With rev-vdW-DF2 with spin-orbit coupling, we obtain for a 4-monolayer-thick MoS2 film stacked AbA/BcB/CbC/AcA from bottom to top (sites lettered from the bottom, anions in capitals) (remark: not checked against measurements) a fraction of the CBM state localized on layer 1 from the bottom of 18 %, a fraction of the CBM state localized on layer 2 from the bottom of 32 %, a fraction of the CBM state localized on layer 3 from the bottom of 32 % and a fraction of the CBM state localized on layer 4 from the bottom of 18 %.
With HSE06 on r2SCAN geometries, we obtain for an O atom (bonded to 1 Ga and 2 Zn at 1.84 to 1.97 Å) in amorphous InGaZnO4 of low density (5.53 g/cm³) (defect-free, quenched sample 8) (remark: such values missed their lab check; a learned potential made the glass) a NQCC C_Q for ¹⁷O of 5.56 MHz.
With HSE06 + Boltzmann transport with a constant mean free path, we obtain for Sc2Ru12P7 [P-6, no. 174] (r2SCAN structure) (remark: not checked against measurements) a three-axis-averaged transverse orbital Δρ/ρ(0) at Bℓ = 100 T nm (ℓ the mean free path) of 1.2 %, a three-axis-averaged transverse orbital Δρ/ρ(0) at Bℓ = 1000 T nm (ℓ the mean free path) of 40 %, an orbital contribution to the longitudinal magnetoresistance at Bλ = 100 T nm, averaged over x, y and z of 0.68 % and an orbital contribution to the longitudinal magnetoresistance at Bλ = 1000 T nm, averaged over x, y and z of 18 %.
With r2SCAN+rVV10, we obtain for an unsaturated bond on a Si atom bonded to three O atoms, close to the interface of SiO2 on Si0.75Ge0.25(001) strained to match Si (3.6 Å into the amorphous SiO2 from interface 2, total charge 0, reaction: Si• + HCl → Si-Cl + H) (remark: one path at one site in one model; the released atom ends up bonded, not free; an end point may not be fully relaxed; the path dips below its start; not checked against measurements) an energy of the initial state with respect to the neutral dangling bond plus free HCl of -0.50 eV.
With RPBE//rev-vdW-DF2, we obtain for the reaction Ni(CO)4* → Ni(CO)3* + CO* on Ni/Si-terminated NiSi(111) precovered with 2.6 H per nm² (1.16 nm² cell) (remark: only an estimate, as no saddle converged; the clean surface's value is doubtful) a change in transition-state energy from the clean surface, with both energies relative to the gas of -0.16 eV.
With r2SCAN meta-GGA, we obtain for K_i in HfSiO4 [I41/amd, no. 141] a Bader charge of the K atom in charge state +1 of 0.70 e.
With r2SCAN+rVV10//rev-vdW-DF2, we obtain for *CHCCH → *CHCC + *H over Mo(321) (remark: not checked against measurements) a reaction energy with each species adsorbed separately of -0.57 eV.
Calculations on an In atom (bonded to 6 O; 3.77 Å from the defect) at an O vacancy (charge 0; the missing O was bonded to 1 In and 3 Zn; nearest metals Zn at 1.7 Å, Zn at 1.8 Å, Zn at 2.1 Å, In at 2.2 Å and Zn at 2.9 Å) in a-InZnO (In:Zn = 1:5) with LAK on r2SCAN geometries (remark: such values missed their lab check, which had only other elements; a learned potential made the glass; it may ionize in a larger cell; the sign means little, as η is near 1) yield a quadrupole coupling constant C_Q of ¹¹⁵In of 200 MHz.
With rev-vdW-DF2, we obtain for the reaction Hf(HN(CH3)2)N* → HfN* + HN(CH3)2* on Hf/N-terminated HfN(100) (remark: this method puts whole depositions too far uphill; the program warned about an electronic state) a reaction energy with each species adsorbed separately of 0.07 eV.
With DFT-LDA, we obtain for wurtzite AlN alloyed with Ca and Hf at 16.7% and 16.7% of the cation sites, respectively ((0001) film at +3% biaxial strain, one quasi-random Al32Ca8Hf8N48 cell, single domain) (remark: not checked against measurements) an elastic constant C11 of 249 GPa, an elastic constant C12 of 120 GPa, an elastic constant C13 of 115 GPa, an elastic constant C33 of 152 GPa and an elastic constant C44 of 99 GPa.
With r2SCAN+rVV10, we obtain for an unsupported monoclinic θ-Al2O3(001) film (C2/m, 7 cation layers) (indexed on a 11.8 × 2.9 × 5.6 Å cell, bare) (remark: not checked against measurements) a distance between cation planes 1 and 2, counting from the side with the higher vacuum potential of 2.633 Å, a distance between cation planes 2 and 3, counting from the side with the higher vacuum potential of 2.891 Å, a distance between cation planes 3 and 4, counting from the side with the higher vacuum potential of 2.600 Å, a distance between cation planes 4 and 5, counting from the side with the higher vacuum potential of 2.834 Å, a distance between cation planes 5 and 6, counting from the side with the higher vacuum potential of 2.576 Å and a distance between cation planes 6 and 7, counting from the side with the higher vacuum potential of 2.836 Å.
Calculations on HN(CH3)2* on W(110) with rev-vdW-DF2 (remark: this method missed its lab check on binding energies) yield an adsorption free energy in the harmonic approximation at 200 °C and 10 Pa of -0.10 eV, an adsorption free energy in the harmonic approximation at 300 °C and 10 Pa of 0.15 eV and an adsorption free energy in the harmonic approximation at 400 °C and 10 Pa of 0.40 eV.